Compound  Symmetry  lab value  Method  Remark  Result
B8 BaO  -  BaO (rock salt, Fm-3m): Poisson's ratio = 0.282 (280 K, adiabatic, Hill average of single-crystal constants, ultrasonic pulse), longitudinal speed of sound = 4.523 km/s (298 K, adiabatic, Hill average of single-crystal constants, ultrasonic pulse), transverse speed of sound = 2.43 km/s (298 K, adiabatic, Hill average of single-crystal constants, ultrasonic pulse), Debye temperature = 291.6 K (298 K, from elastic constants, Hill average of single-crystal constants)  DFT (PBEsol)  -  elastic constant C33 171.2 GPa; elastic constant C44 26.02 GPa; Poisson's ratio (Hill average) 0.323; longitudinal speed of sound in a polycrystal 4.312 km/s; transverse speed of sound in a polycrystal 2.204 km/s; elastic Debye temperature 270.2 K
LuAgOSe  P4/nmm, No. 129  -  DFT (PBEsol)  -  elastic constant C33 117.9 GPa; elastic constant C44 26.23 GPa; Poisson's ratio (Hill average) 0.315; longitudinal speed of sound in a polycrystal 3.930 km/s; transverse speed of sound in a polycrystal 2.045 km/s; elastic Debye temperature 264.2 K
LiNiO<sub>6</sub>I  P312, No. 149  -  LDA+U  -  elastic constant C33 97.92 GPa; elastic constant C44 21.38 GPa; Poisson's ratio (Hill average) 0.288
KTlI<sub>2</sub>  R-3m, No. 166  -  SOGGA11-X  -  elastic constant C33 19.57 GPa; elastic constant C44 10.05 GPa; Poisson's ratio (Hill average) 0.308; longitudinal speed of sound in a polycrystal 2.205 km/s; transverse speed of sound in a polycrystal 1.160 km/s; elastic Debye temperature 107.8 K
SrHgS<sub>2</sub>O<sub>8</sub>  R-3, No. 148  -  DFT (r2SCAN)  -  elastic constant C33 71.90 GPa; elastic constant C44 20.28 GPa; Poisson's ratio (Hill average) 0.351; longitudinal speed of sound in a polycrystal 4.223 km/s; transverse speed of sound in a polycrystal 2.022 km/s; elastic Debye temperature 289.3 K
Ti<sub>4</sub>Al<sub>3</sub>  P6/mmm, No. 191  -  DFT (PBEsol)  -  elastic constant C33 235.8 GPa; elastic constant C44 90.39 GPa; Poisson's ratio (Hill average) 0.185; longitudinal speed of sound in a polycrystal 7.885 km/s; transverse speed of sound in a polycrystal 4.903 km/s; elastic Debye temperature 639.9 K
Ta<sub>4</sub>Mn  I4/m, No. 87  -  DFT (r2SCAN)  -  elastic constant C33 326.5 GPa; elastic constant C44 69.99 GPa; Poisson's ratio (Hill average) 0.356; longitudinal speed of sound in a polycrystal 4.447 km/s; transverse speed of sound in a polycrystal 2.102 km/s; elastic Debye temperature 276.2 K
Ba2FeZnN  P4/mmm  -  DFT (PBEsol)  not the ground state; doubtful  elastic constant C33 250.3 GPa; elastic constant C44 21.59 GPa; Poisson's ratio (Hill average) 0.288; longitudinal speed of sound in a polycrystal 4.100 km/s; transverse speed of sound in a polycrystal 2.236 km/s; elastic Debye temperature 262.2 K
Sc<sub>5</sub>Au<sub>3</sub>  P4/mmm, No. 123  -  DFT (PBEsol)  -  elastic constant C33 90.67 GPa; elastic constant C44 49.64 GPa; Poisson's ratio (Hill average) 0.325; longitudinal speed of sound in a polycrystal 3.917 km/s; transverse speed of sound in a polycrystal 1.995 km/s; elastic Debye temperature 243.8 K
ordered In<sub>0.25</sub>Ga<sub>0.5</sub>Al<sub>0.25</sub>Sb  I-4, No. 82  -  hybrid DFT (HSE06)  -  elastic constant C33 77.24 GPa; elastic constant C44 39.54 GPa; Poisson's ratio (Hill average) 0.248; Vickers hardness (empirical estimate) 4.719 GPa; longitudinal speed of sound in a polycrystal 4.218 km/s; transverse speed of sound in a polycrystal 2.443 km/s
KBa<sub>2</sub>O<sub>6</sub>Br  R-3, No. 148  -  DFT (PBEsol)  -  elastic constant C33 126.6 GPa; elastic constant C44 42.87 GPa; median energy of the optical transitions 8.596 eV; Poisson's ratio (Hill average) 0.366; longitudinal speed of sound in a polycrystal 4.479 km/s; transverse speed of sound in a polycrystal 2.060 km/s
1T-TiS<sub>2</sub>  -  -  vdW-DF2  -  elastic constant C33 35.95 GPa; elastic constant C44 7.75 GPa; Poisson's ratio (Hill average) 0.247